DFT results

Within vdW-DF, Ta3AlC (Cmcm) is found to have a calculated energy band gap of 0.0 eV.
Within r2SCAN+SOC, Ag2ZnSiS4 (I-4) is found to have a calculated energy band gap of 2.1 eV. Experiment gives Ag2ZnSiS4 (monoclinic, Pc) a band gap of 3.28 eV (direct).
Na3LiZr2Se6 (C2/m) was studied in evGW0@r2SCAN, where its calculated energy band gap equals 2.5 eV.
Within r2SCAN meta-GGA, In3AlN4 (P-43m) (+2% biaxial strain parallel to (001), zero out-of-plane strain) is found to have a calculated energy band gap of 0.7 eV.
Within DFT (PBEsol), TiSi2C3 (P3m1) is found to have a calculated energy band gap of 1.2 eV.
Within DFT-LDA, La3Mg2Ga (P-3m1) (in the La3In2Ga lattice) is found to have a calculated energy band gap of 0.0 eV.
In4Ga2P3As3 (P3m1) (at 2 GPa) was studied in evGW0@r2SCAN, where its calculated energy band gap equals 1.0 eV.
BaScGeF (P4/nmm) (+2% (110) biaxial strain) was studied in HSE06 hybrid DFT, where its calculated energy band gap equals 1.2 eV.
CaCu2GaAl (I-4m2) was studied in DFT (PBEsol), where its calculated energy band gap equals 0.0 eV.
KP3 (I4/mcm) was studied in DFT-LDA, where its calculated energy band gap equals 0.8 eV.
Within HSE06 hybrid DFT, Ba2CuO3 (Immm) (under uniaxial strain of +1% in the [001] direction) is found to have a calculated energy band gap of 0.0 eV.
Ga2B4As3Sb3 (P3m1) was studied in HSE06 hybrid DFT, where its calculated energy band gap equals 0.9 eV.
Ga7N2P2As3 (R3m) (+1.5% (0001) biaxial strain) was studied in AM05, where its calculated energy band gap equals 0.0 eV.
TaV3Ga2C2 (P3m1) was studied in r2SCAN+SOC, where its calculated energy band gap equals 0.0 eV.
Within DFT-LDA, 8H-ZnS (P63mc) is found to have a calculated energy band gap of 2.4 eV. In experiments on it, the band gap is 3.83 eV (8H).
Within DFT-LDA, Nb2IrCo3 (R-3m) is found to have a calculated energy band gap of 0.0 eV.
YZn2SbO6 (R3) was studied in AM05, where its calculated energy band gap equals 2.4 eV.
Within DFT (PBEsol), Y2O2Se (P-3m1) (+3.6% (0001) biaxial strain) is found to have a calculated energy band gap of 2.3 eV.
Within evGW0@PBEsol, Ga2O3 (R3m) is found to have a calculated energy band gap of 3.7 eV. Measurements on Ga2O3 (β, C2/m) find a band gap of 4.85 eV.
α-HgS (+2.25% shear deformation between [0001] and [1-100]) was studied in r2SCAN meta-GGA, where its calculated energy band gap equals 1.9 eV. In the lab, unstrained HgS (cinnabar (alpha), P3121) shows a band gap of 2.1 eV (direct).
Within DFT (PBEsol), CaFe2Si2 (I4/mmm) (under uniaxial strain of -1% in the [100] direction) is found to have a calculated energy band gap of 0.0 eV.
PdSbAs (Pmn2_1) (+1.6% (001) biaxial strain) was studied in HISS, where its calculated energy band gap equals 0.0 eV.
Within HISS, Pb2Fe2OS2F2 (I4/mmm) (-3% biaxial strain parallel to (001), zero out-of-plane strain) (remark: doubtful) is found to have a calculated energy band gap of 2.1 eV.
Sn2Pt2S6TeSe (Cm) was studied in HSE06+D3(BJ), where its calculated energy band gap equals 0.8 eV.
Within HSE06 hybrid DFT, Na2TeO4 (I4/mmm) is found to have a calculated energy band gap of 3.0 eV.
Within rVV10, Ti2Mo2S5Te3 (P3m1) (under uniaxial strain of +2.25% in the [1-100] direction) is found to have a calculated energy band gap of 0.0 eV.
CsRbK2Au2Sb2 (Pm) (-0.5% (001) biaxial strain) was studied in DFT (PBEsol), where its calculated energy band gap equals 1.0 eV.
Within RS-DDH, zinc-blende BeO is found to have a calculated energy band gap of 10.0 eV. When BeO (P63mc) is measured, the band gap is 10.5 eV.
Within N12-SX, Ge4SF6 (R3) (at 1.5 GPa) is found to have a calculated energy band gap of 4.0 eV.
ScAuTe2 (R-3m) was studied in r2SCAN0, where its calculated energy band gap equals 1.9 eV.
Within rSCAN, YScCuAg (F-43m) (in the YScAuAg lattice) is found to have a calculated energy band gap of 0.0 eV.
ScAlSi (I4/mmm) (in the ScAlGe lattice) was studied in SG4, where its calculated energy band gap equals 0.0 eV.